First-principles data

compound & space group & system & method & spin-up minus spin-down electron count in the atom's Voronoi cell [electrons] \\
\hline
α-quartz SiO2 & P3221 & As_Si–S_O center, charge 0, spin 1/2, about C1 symmetry, nucleus: Si with 4 O at 1.61 to 1.62 Å, 3.96 Å from the atom with the most spin & r2SCAN on HSE06 geometries & 0.003 \\